Formula	System	Theory	Remark	E_seg (best site, relative to the matching site in bulk CoSi2, negative if bound) [eV]
Ru substituting for Co at the Σ11 (113)[1-10] symmetric tilt grain boundary in fluorite CoSi2	areal solute density 1.07 atoms/nm²	RPBE	not checked against measurements	-1.22